DFT results

an O dangling bond (backed by two Hf) near the interface of amorphous HfO2 on monolayer WSe2 (1.2 Å into the amorphous HfO2 from interface 2, total charge 0, reaction: O-H + H′2 → O-H′ + HH′) was studied in HISS (remark: one path at one site in one model; an end point may not be fully relaxed; more than one step, with one saddle converged; not checked against measurements), where its transition state (TS) energy with the non-interacting neutral passivated defect and H2 gas molecule as the reference equals 1.52 eV.

Within HISS, a Ge dangling bond back-bonded to three Ge atoms near the HfO2/Ge(001) interface (0.7 Å into the Ge from interface 2, the lower (001) face of Ge against HfO2, total charge 0, reaction: Ge-H + H′2 → Ge-H′ + HH′) (remark: one path at one site in one model; an end point may not be fully relaxed; more than one step, with one saddle converged; not checked against measurements) is found to have a transition state (TS) energy with the non-interacting neutral passivated defect and H2 gas molecule as the reference of 1.51 eV.